First-principles data

adsorbed SiHCl3 on clean GaN(10-10), 1.01 intact molecules per nm² by r²SCAN+rVV10 (remark: at best metastable, as a reacted form is lower in r2SCAN+rVV10) -> shortest Cl-Ga bond length between adsorbate and surface 2.77 angstrom, largest Δr(Si–Cl) upon adsorption 0.031 angstrom, largest Δr(Si–H) upon adsorption -0.008 angstrom